DFT results

LAK on r²SCAN geometries gives AlP (F-43m) with Sn replacing 1.56% of the Al atoms (3.8×10²⁰ cm⁻³) (periodically repeated neutral dopants, lattice constants fixed at the undoped r2SCAN values, no SOC) (remark: not checked against measurements) a Fermi level above the conduction band edge of 0.202 eV.